DFT results

| Compound | Symmetry | Case | Method | Remark | Result |
|---|---|---|---|---|---|
| Ba5SrLa2In8 | I4/mmm, No. 139 | +2% biaxial strain in the (100) plane, other dimensions held | GGA-PBEsol | - | theoretical band gap 0.00 eV |
| CsMg4PAs2 | P4/mmm, No. 123 | - | MACE-MPA-0 (machine-learned potential) | - | volume 26.9 Å³/atom |
| Mg4S2I3Br | Cm, No. 8 | - | r2SCAN+D3(BJ) | - | mean distance from the S site to its 6 nearest neighbours 2.671 Å |
| MgZn4S2Se3 | R3m, No. 160 | - | TPSS | - | theoretical smallest direct gap 1.775 eV |
| Hg5Zn2Se3Te4 | R3m | - | PET-OMAD-S (machine-learned potential) | without LO-TO splitting | highest zone-center phonon frequency 215 cm-1 |
| MoFe2B4 | Immm, No. 71 | -1% biaxial strain in the (001) plane | GGA-PBEsol | - | net magnetic moment 0.20 μB/atom |
| Nb3Co2Mo2 | R-3m | - | GGA-PBEsol | - | net magnetic moment 0.41 μB/atom |
| Ti2CrIr2NiIn2 | P-4m2, No. 115 | - | PET-OMat-S (machine-learned potential) | without LO-TO splitting | highest zone-center phonon frequency 245 cm-1 |
| Hf2Ir2Co2InZn | P-4m2, No. 115 | - | PET-OMat-S (machine-learned potential) | - | shear modulus (Hill average) 66.06 GPa; Young's modulus (Hill average) 174.6 GPa; elastic constant C11 291.1 GPa; elastic constant C12 97.44 GPa; elastic constant C13 114.9 GPa; elastic constant C33 233.4 GPa |
| SnCN2 | P63/mmc | - | GGA-PBEsol | - | theoretical band gap 0.00 eV |
| GaBiS2 | R-3m | - | GAM | - | hole mass (harmonic mean over directions) 0.192 m_e |
| Ir2PtNi | Cmcm, No. 63 | - | MACE-MPA-0 (machine-learned potential) | - | bulk modulus 304 GPa |
| CsMg2Ca2As3 | Pmmm | - | PET-MAD-S 1.6 (machine-learned potential) | - | formation energy -0.97 eV/atom |
| As2S2Se | R3m, No. 160 | - | v2-sregTM | - | mean electron effective mass 0.21 m_e |
| Ba2PtO2F2 | I4/mmm | -3.6% biaxial strain in the (110) plane | GGA-PBEsol | - | density of states within about 0.2 eV of the Fermi level 0.412 states/eV per atom; energy relative to the unstrained cell 21.66 meV/atom; mean in-plane stress, positive in tension -5.584 GPa |
| CoRuCu10 | Cm, No. 8 | Imm2 order | GGA-PBEsol | - | volume 11.5 Å³/atom |